Simulation summary

Compound	Space group	System	Theory	Remark	E_bind (> 0 attractive, < 0 repulsive) [eV]
copper	Fm-3m	pair of hydrogen and oxygen interstitials, supercell of 108 sites, d(H–O) = 2.64 Å, 2 host neighbors in common, CN(H–Cu) = 6, CN(O–Cu) = 6	PBEsol on rescaled r2SCAN geometries	not checked against measurements	0.027